[r2SCAN on HSE06 geometries] m-zirconia, aluminum-for-zirconium substitution complexed with a scandium-for-zirconium substitution, charge -1, spin 1/2, about C1 symmetry, nucleus: Zr with 7 O at 2.05 to 2.31 Å, 2.31 Å from the atom with the most spin (remark: this charge is never the stable one; the isotropic part is numerically unsure by about 3 MHz; the isotropic part lacks core polarization; in a test radical the isotropic part was over 25% off the all-electron value): isotropic hyperfine parameter a for zirconium-91 = 9.27 MHz